Within PBEsol on HSE06 geometries, C on Si's site next to Si on C's site in 4H-SiC [P63mc] (4H polytype, charge +1, spin 1/2, on the hexagonal site of C and the quasi-cubic site of Si, about Cs symmetry, nucleus: C with 4 Si at 1.87 to 1.91 Å, 3.11 Å from the atom with the most spin, mean of 2 alike) is found to have an isotropic ¹³C hyperfine coupling constant of 11.9 MHz, an axial component b of the carbon-13 hyperfine tensor (A∥ = a + 2b) of 11.0 MHz and a local spin population from Voronoi analysis of 0.102 electrons.